Simulation summary

compound & system & functional & remark & energy barrier with respect to the adsorbed state [eV] & transition-state energy referenced to the reactants at infinite separation [eV] \\
\hline
(101) surface of α-cristobalite SiO2 at a coverage of 4.9 NH2 nm⁻² & reaction NH2* + aniline → NHPh* + NH3, 1.63 nm² cell & optB88-vdW//r2SCAN+rVV10 & r2SCAN+rVV10 missed its lab check on barriers; the slab has a lower form; the surface is metastable, as it has a lower form & 1.53 & 0.71 \\